m-ZrO$_{2}$ (pressure: 3 GPa) was studied in DFT-PBEsol, where its longest distance from O to its first shell of neighbours equals 2.221 Å and its change in volume equals -1.937 %.
sinoite (Si$_{2}$N$_{2}$O) (pressure: 4 GPa) was studied in DFT-PBEsol, where its longest distance from O to its first shell of neighbours equals 1.629 Å and its change in volume equals -3.368 %.